Computed values

Within transition-state theory on HSE06-D3(BJ)//r2SCAN+rVV10, an inhibitor layer of imidazole (bound by imidazole → imidazole*) on amorphous Al2O3 with 7.2 OH per 100 Å² of surface (1.11 nm² supercell, coverage of 0.9 molecules/nm²) (remark: r2SCAN+rVV10 missed its lab check on layers' densities and losses; one patch of a glass that a learned potential made; the slab has a lower form) is found to have a log10 of the rate constant of molecular desorption in s⁻¹ (150 °C) of 0.7, a log10 of the rate constant of molecular desorption in s⁻¹ (250 °C) of 3.9, a log10 of the rate constant of molecular desorption in s⁻¹ (350 °C) of 6.0 and a log10 of the rate constant of molecular desorption in s⁻¹ (450 °C) of 7.6.